First-principles data

crystal; space group; case; theory; remark; result
amorphous In-Ga-O with In:Ga = 2:1; -; O atom (bonded to 3 In and 1 Ga at 1.92 to 2.40 Å), defect-free, quenched sample 6; r²SCAN; "such values missed their lab check; a learned potential made the glass"; "C_Q (e²qQ/h) of ¹⁷O 2.12 MHz; electric field gradient asymmetry parameter 0.69"
BAs:Ge (F-43m, [Ge] = 2.3×10²¹ cm⁻³, 6.25% of the B sublattice); -; periodic array of neutral dopants, at the undoped r2SCAN lattice, no spin-orbit coupling; TASK on r²SCAN geometries; the same calculation in HSE06 missed its lab check; "theoretical change in E_g on adding as many electrons to the undoped host in jellium -0.040 eV; optical mass m_opt with the donors replaced by host atoms and jellium at the same free-electron count 0.386 m0; bare plasma energy of the jellium-doped host at the same electron density 2.85 eV"
TiAlN2; I41/amd; B migration by the interstitial mechanism, on the way B takes a site of N and pushes that atom out; r²SCAN+rVV10 on rescaled r²SCAN geometries; "not checked against measurements; by separate channels that join only at a higher energy"; "migration energy E_m within the (001) plane excluding ZPE 0.69 eV; migration energy E_m within the (001) plane including r2SCAN ZPE 0.64 eV"
β-Si3N4(0001) with 6.0 NH2 and 6.0 NH per nm²; -; "band of the N-H stretch of hydrogen-bonded NH2 bonded to Si (the lower in wavenumber of 2 such; one mode per cell) at the reacting site after the step N-HfCl(NH2)2* + NH3 → N-Hf(NH2)3* + HCl (earlier: HfCl4 binds at N-H and loses Cl as HCl, then NH3 replaces the grafted group's Cl with NH2, releasing HCl (twice)), 1.5 nm² cell"; r²SCAN+rVV10; "such values missed their lab check in r2SCAN+rVV10; the product may have lower forms; rough for a hydrogen-bonded group"; anharmonic wavenumber estimated from a Morse potential 3017 cm^-1
wurtzite GaN; P63mc; P on N's site next to interstitial N, charge 0, spin 1/2, about Cs symmetry, nucleus: Ga with 3 N at 1.92 to 1.97 Å and 1 P at 2.18 Å, 2.18 Å from the atom with the most spin; HSE06; the isotropic part lacks core polarization; "⁶⁹Ga principal hyperfine coupling constant (smallest in magnitude) -55.6 MHz; ⁶⁹Ga principal hyperfine coupling constant (second largest in magnitude) -59.8 MHz; principal value of A(⁶⁹Ga) with the greatest magnitude -71.9 MHz"
cubic boron arsenide; F-43m; Ar interstitial; DD-RSH-CAM; -; "d_NN(Ar–B) at q = +1 1.87 Å; d_NN(Ar–B) at q = 0 1.83 Å"
the reaction H2* → 2 H* on Al/Co-terminated CoAl(110) precovered with 7.7 Cl per nm²; -; 0.91 nm² cell; harmonic transition-state theory on RPBE//rev-vdW-DF2; the program warned about an electronic state; "base-10 logarithm of the per-site reverse rate constant in s⁻¹ at 300 °C and unit coverages -4.4; log10 γ (reaction probability per gas-phase collision with the surface, no blocking by the layer, 300 °C) -14.2"
Pt(CH3)Cp adsorbed on Pt(111); -; -; rev-vdW-DF2; an adsorbate's ring lies on the surface, and has nearly left its metal; "shortest bond from adsorbate Pt to surface Pt 2.52 Å; shortest C–Pt bond length between adsorbate and surface 2.10 Å; Pt–C bond length in the adsorbate 2.04 Å; longest C–C bond in the adsorbed species 1.51 Å"
sapphire (alumina); -; N substitutional on O, net spin 1 μB at charge 0 and 0 μB at charge -1; r²SCAN; -; "mass-weighted displacement ΔQ between charge states 0 and -1 1.42 amu^½ Å; maximum atomic displacement between charge states 0 and -1 0.12 Å"
surface reaction SiH3N(CH3)2(a) → N(CH3)2(a) + SiH3(a) on NiSi(010) terminated by both Ni and Si atoms (cell with b < a < c); -; -; optB88-vdW//rev-vdW-DF2; the same calculation in rev-vdW-DF2 missed its lab check; "energy barrier for the surface reaction from the adsorbed initial state 0.35 eV; apparent activation energy relative to the gas-phase reactant -1.20 eV"
Ge(100)-(2×1), with one OH and one H on each dimer, and every OH on the same side of the row; -; "band of the Hf-O stretch of OH bonded to Ge and Hf (mixed with the antisymmetric Hf-Cl stretch of Cl bonded to Hf; one mode per cell) at the reacting site after the step O-H* + HfCl4 → O-HfCl3* + HCl, 1.3 nm² cell"; GGA-PBEsol; "not checked against measurements; the product may have lower forms; rough, from few k-points"; per-cell infrared absorption intensity summed over x and y in the surface plane 110 km/mol
α-cristobalite SiO2(101) surface with 4.9 single silanol groups per nm²; -; "band of the torsion of OH bonded to Si (mixed with the bend of OH bonded to Ta; the higher in wavenumber of 2 such; one mode per cell) at the reacting site before the step Ta-O-H* + HfCl4 → Ta-O-HfCl3* + HCl (earlier: TaCl5 binds at O-H and loses Cl as HCl, then H2O replaces the grafted group's Cl with OH, releasing HCl (four times)), 1.6 nm² cell"; r²SCAN+rVV10; -; relative contribution of the named vibration to the band 65 %
the aqueous cleavage of the Si-N bond of Si(NHSiH3)(OH)2-NHSiH3 (a cluster model of silicon nitride) by H2PO4⁻; -; 3 further explicit waters, etchant at 1 mol/L, associative path; ωB97M-V/SMD//B3LYP-D4; "this method missed its lab check; the change with temperature is unreliable; ωB97M-V's Si-N barriers are far below those from measured etch rates"; "largest free energy barrier at 80 °C measured from the reactants or any preceding minimum 67.9 kJ mol⁻¹; decadic logarithm of the Eyring–Polanyi rate per bond in s⁻¹ at 80 °C with etchant at 1 mol dm⁻³ 2.8; largest free energy barrier at 160 °C measured from the reactants or any preceding minimum 85.4 kJ mol⁻¹; decadic logarithm of the Eyring–Polanyi rate per bond in s⁻¹ at 160 °C with etchant at 1 mol dm⁻³ 2.7"
amorphous Ta2O5 surface with a coverage of 4.7 OH/nm²; -; etch step *Ta + *OH + HI(g) → *Ta-I + H2O(g) (HI turning OH into H2O), at a site with one Ta that starts bonded to O at 1.86, O at 1.90, O at 1.93, O at 1.97, O at 2.16 and O at 2.17 Å, 1.27 nm² cell; HSE06-D3(BJ)//r²SCAN+rVV10; "one patch of a glass that a learned potential made; the saddle covers only a later part of the step; the surface is metastable, as it has a lower form"; theoretical band gap of the thin slab at the transition state, including surface states 3.52 eV
N vacancy with added O near the interface of Si3N4 on the polar faces of GaN; -; 6.0 Å into the GaN from interface 2, the N face, (000-1), of GaN against Si3N4; HSE06; "one site in one model; shallow levels aren't counted"; stable charge state q for E_F anywhere in the GaN band gap 1 e
perovskite cell of 8 CaTiO3 units with co-substitution of 4 Ca by Bi and 4 Ti by Sc; -; one quasi-random cell, stress-free, space group Cc, pseudocubic axes a ≤ b ≤ c; r²SCAN+rVV10; not checked against measurements; "lattice parameter along the a axis 3.941 Å; unit-cell dimension b 3.941 Å; lattice parameter c 3.958 Å; cell volume per formula unit 61.46 Å³"
platinum dialuminide; Fm-3m; Mn substitutional on Al; RPBE on r²SCAN geometries; not checked against measurements; solution energy of Mn relative to bulk Mn and bulk Al 1.14 eV
wurtzite AlN; P63mc; Ca on Al's site next to Zr on Al's site, charge -1, spin 1/2, about Cs symmetry, nucleus: N with 2 Al at 1.81 Å, 1 Zr at 2.09 Å and 1 Ca at 2.21 Å, 2.09 Å from the atom with the most spin; HSE06; -; "smallest-magnitude principal value of the ¹⁴N hyperfine tensor 2.61 MHz; intermediate-magnitude principal value of the ¹⁴N hyperfine tensor -2.65 MHz; largest-magnitude principal value of the ¹⁴N hyperfine tensor -2.81 MHz; core contribution to A_iso(¹⁴N) -1.07 MHz"
tungsten carbide; P-6m2; vacancy-assisted vanadium migration, on W's site, paired with a vacancy of W; r²SCAN; not checked against measurements; solute–vacancy binding energy (positive = attractive) 0.19 eV
aqueous cleavage of the Si-Ge bond of SiH-Ge at a corner of a ten-atom cage cut from silicon and capped with H, as on a (111) face, with Si elsewhere (a cluster model of SiGe) by HF2⁻; -; 3 further explicit waters, etchant at 1 mol/L, associative path; r²SCAN-D4/SMD//B3LYP-D4; this method missed its lab check; "G_rel of the reactant complex (RC) at 25 °C, with the infinitely separated reactants set to zero 25.4 kJ mol⁻¹; ΔG of TS1 for Si-F bond formation at 25 °C with respect to the separate reactants 60.8 kJ mol⁻¹; G_rel of the 1st intermediate (adduct, T = 25 °C, referenced to separated reactants) 53.5 kJ mol⁻¹; G_rel of intermediate 2 after bond scission and attachment of a new group to the center (25 °C, reference: separated reactants) 74.3 kJ mol⁻¹; free energy of the third activated complex (H transfer) relative to the sum of the individual reactant free energies at 25 °C 72.6 kJ mol⁻¹; ΔG(separated reactants → product complex) at 25 °C -11.8 kJ mol⁻¹"
SnF4 (001); -; reaction Sn(CF3COO)4* → Sn vacancy + Sn(CF3COO)4(g) at a top Sn atom (originally bonded to 6 F), 1.65 nm² cell; RPBE//r²SCAN+rVV10; "not checked against measurements; a state may be metastable"; energy cost of releasing the etch product from the surface into the gas phase -0.60 eV
amorphous In-Ga-O with In:Ga = 1:2; -; "O atom (bonded to 2 In and 1 Ga; 3.01 Å from the defect) at an O vacancy (charge +2; the missing O was bonded to 2 In and 1 Ga; nearest metals In at 2.2 Å, In at 2.3 Å, Ga at 2.8 Å, Ga at 3.3 Å and Ga at 3.5 Å)"; r²SCAN; "such values missed their lab check; a learned potential made the glass; includes a lasting rearrangement of the glass"; "C_Q (e²qQ/h) of ¹⁷O 4.05 MHz; electric field gradient asymmetry parameter 0.34"
surface reaction SiH3Cl* → SiH3* + Cl* on silicon-terminated NbSi2(10-12) precovered with 7.8 CH3O/nm²; -; 1.53 nm² cell; optB88-vdW//rev-vdW-DF2; "the same calculation in rev-vdW-DF2 missed its lab check on clean surfaces' barriers; the saddle has no imaginary mode on a rigid slab; the surface itself rearranges; the layer rearranges into a higher form than its reference, and a lower one may exist; the barrier may be too low, as DFT didn't follow the whole path; it binds differently on the clean surface"; ΔΔE_TS (covered − clean, each vs. gas phase) 2.24 eV
In-Ga-Zn oxide (amorphous, 2:1:3 metal atomic ratio); -; "Zn atom (bonded to 4 O; 2.42 Å from the defect) at an O vacancy (charge +2; the missing O was bonded to 2 Ga and 2 Zn; nearest metals Ga at 2.1 Å, Zn at 2.2 Å, Zn at 2.4 Å, Ga at 2.4 Å and Zn at 3.2 Å)"; LAK on r²SCAN geometries; "such values missed their lab check; a learned potential made the glass"; zinc-67 quadrupolar coupling C_Q -21.5 MHz
hydroxylated ZrO2 (monoclinic) (-111), 4.5 bridging OH/nm^2; -; reaction OH* + CF3COOH → O2CCF3* + H2O (surface group's replacement), 1.33 nm² cell; r²SCAN+rVV10; "not checked against measurements; a barrierless path may exist; a higher saddle may lie on the way; a lower path may exist; the product isn't quite the equation's; the saddle covers only a later part of the step; the saddle covers only part of the step"; reverse reaction barrier relative to the adsorbed product state 0.24 eV
low-density amorphous InGaZnO4 (4.75 g/cm³); -; "In atom (neighbours O at 2.10, 2.12, 2.13, 2.16 and 2.18 Å; nearest metal In at 2.91 Å; 6.88 Å from the defect) at interstitial H (charge 0; as a hydroxyl; nearest metals Ga at 2.4 Å, Zn at 2.6 Å, In at 2.7 Å, Ga at 3.2 Å and Zn at 3.2 Å)"; HSE06 on r²SCAN geometries; "not checked against measurements; a learned potential made the glass; it may ionize in a larger cell; this method's Ga and In couplings were 30 to 70% too small in two measured radicals; the isotropic part lacks core polarization"; "isotropic hyperfine interaction with the indium-115 nucleus 84.0 MHz; principal value of A(¹¹⁵In) with the smallest magnitude 83.0 MHz; principal hyperfine parameter A_ii of ¹¹⁵In (second largest in magnitude) 84.0 MHz; A_max(¹¹⁵In) (hyperfine principal value of largest magnitude) 86.0 MHz"
anatase TiO2 co-doped with 1 Be and 2 Sb on Ti sites per 16 formula units; -; lowest arrangement found, stress-free; HSE06 on r²SCAN+rVV10 geometries; "the same calculation in r2SCAN+rVV10 missed its lab check; the rutile cell is partly reconstructed; the rutile cell can't hold a distortion that may lower it; these methods wrongly put other TiO2 phases below rutile"; total energy referenced to the rutile polymorph -19.7 meV per formula unit
the gas-phase ligand exchange SiH(N(CH3)2)3 + Zn(C2H5)2 → SiH(CH2CH3)(N(CH3)2)2 + Zn(N(CH3)2)(C2H5); -; -; PW6B95-D3(BJ)//ωB97X-D3(BJ); not checked against measurements; H(TS) − H(separated reactants) at 298 K on the singlet (S = 0) surface 75.4 kJ mol⁻¹
Si diffusion along the coincidence-site-lattice interface between Cu(111) and N-terminated WC-structured TaN(0001); -; matched at 4:3 surface cells, rotated by 30°, TaN strained by -0.6% and -0.6%; RPBE; "the same calculation in r2SCAN missed its lab check; an idealized interface"; "Q ∥ [-101] (incl. any defect formation) 1.00 eV; Q ∥ [1-21] (incl. any defect formation) 1.00 eV; activation energy in the easiest direction minus the bulk value -0.56 eV; lowest grain-boundary diffusion activation energy relative to bulk, including the segregation energy -1.04 eV"
oxygen vacancy close to the interface between amorphous Al2O3 and (-201) β-Ga2O3; -; 0.7 Å into the amorphous Al2O3 from interface 2, total charge +2, reaction: H in the O vacancy + H on a nearby anion → the vacancy + H2; HISS; "one path at one site in one model; not checked against measurements"; energy of the transition state relative to the final state 0.22 eV
rhodium aluminide; Pm-3m; vacancy-assisted Zr migration, on Al's site, paired with a vacancy of Al; PBEsol on r²SCAN geometries; "not checked against measurements; activation energies built on it missed their lab check"; "migration barrier in all three dimensions 2.39 eV; highest transition-state energy among the impurity hops, referenced to the ground-state impurity–vacancy complex 2.39 eV"
diamond cubic silicon; -; complex of Au on a lattice site and a Li interstitial, charge +1, spin 3/2, about C3v symmetry, nucleus: Si with 3 Si at 2.34 Å and 1 Au at 2.42 Å, 2.42 Å from the atom with the most spin; HSE06; "the ground state is unsure; the isotropic part lacks core polarization"; "weakest principal silicon-29 hyperfine coupling -0.08 MHz; ²⁹Si principal hyperfine coupling constant (intermediate in magnitude) -0.08 MHz; ²⁹Si principal hyperfine coupling constant of largest magnitude -32.5 MHz"